formula, space group, theory, remark, result
HfTaSi, Fmmm, r²SCAN, -, V/N 17.1 A^3/atom
CoPt2Ni, P4/mmm, MS0, doubtful: the cell isn't fully relaxed, calculated electronic band gap 0.00 eV